First-principles data

Calculations on LuSc15In32O72 [P3] with DFT-HSE06 yield a calculated band gap with spin-orbit coupling of 3.98 eV. With HSE06+D3, we obtain for ordered Hg0.5Zn0.5B2C8N8 [P-3m1] a calculated band gap with spin-orbit coupling of 6.30 eV, a density of 1.99 g/cm³ and an energy above competing phases of 651 meV/atom. With DFT-HSE06, we obtain for TlAl31N32 [P-43m] a calculated band gap with spin-orbit coupling of 4.39 eV. With r²SCANh, we obtain for ordered Hg0.0625Zn1.9375OSe [C2] a calculated band gap with spin-orbit coupling of 1.61 eV, a density of 5.88 g/cm³ and an energy above competing phases of 120 meV/atom.